Calculated properties

crystal & space group & system & functional & remark & transition level above valence band (+4/+3) [eV] & transition level above valence band (+3/+2) [eV] & transition level above valence band (+2/0) [eV] \\
\hline
monoclinic hafnium oxide & P2$_{1}$/c & N$_\text{i}$-Nb$_\text{Hf}$ pair & PBE0 & Nb_Hf–N_i can rearrange into a lower defect & 1.68 & 1.97 & 2.60 \\